DFT results

When a 2D sheet of S1 Te1 W1 [R3m] (1 monolayer) is calculated with r²SCAN+D3(BJ)-ATM (remark: doubtful), the electron affinity is 4.5 eV. We ran HSE06@PBE on the (100) surface of Cd2ZnS2Se [I-4m2] (8.1 Å film) and found that its theoretical band gap is 2.4 eV. We ran MS2 on the (1 1 0) facet of Li1 Zn1 [Pm3̄m] (film thickness 10.7 Å) and found that its work function is 3.6 eV. We ran PET-OMAD-S (machine-learned potential) on the (0 1 0) facet of Ge2 Sn1 Te3 [Cm] (film thickness 6.5 Å) and found that its surface energy is 0.5 J/m². When neutral V_O (next to 1 Hf and 1 Zr) in ordered Hf₀.₂₅Zr₀.₇₅O₂ [I4̄2m] (pure-element reservoirs, 24-atom supercell) is calculated with LDA (remark: doubtful: it includes the strain energy of another functional's geometry), the formation energy is 6.6 eV. We ran PBEsol on ordered Hf₀.₂₅Zr₀.₂₅Ti₀.₅GeSi [C222] and found that its density of states within about 0.4 eV of the Fermi level is 0.351 states/eV per atom and its energy of mixing from ZrTiGe2Si2 and HfTiGe2Si2 in the F222 structure is 0.008 meV/atom. When neutral V_N (site 6 of 6) in Al2 In3 N6 Sc1 [P3m1] (cell size N_atoms = 36) is calculated with PBEsol, the net spin moment of the cell is 0.923 μB and the largest spin moment on one atom is 0.077 μB. We ran SevenNet-0+D3(BJ) (machine-learned potential) on the (0001) surface of NaMo3Se3 [P63/m] (4.5 Å film) and found that its surface energy is 1.1 J/m². When the (0 0 1) facet of Lu1 Nb1 O4 [P2/c] (film thickness 5.2 Å) is calculated with r²SCAN+rVV10, the electron affinity is 3.2 eV. When a 2D sheet of Mo1 Se2 Te4 W2 is calculated with r2SCAN, the formation energy is -0.3 eV per atom. We ran MACE-MPA-0 (machine-learned potential) on the (0 1 0) facet of Al1 Ga2 N3 [Imm2] (film thickness 4.8 Å) and found that its surface energy is 1.7 J/m². We ran RPBE+D3 on the (0 1 0) facet of Al2 In2 N3 P1 [Cm] (film thickness 5.3 Å) and found that its theoretical band gap is 0.8 eV.